Calculated properties

r2SCAN+rVV10 gives Ba2PtBi6 [#164] a volume of 32 Å^3/atom.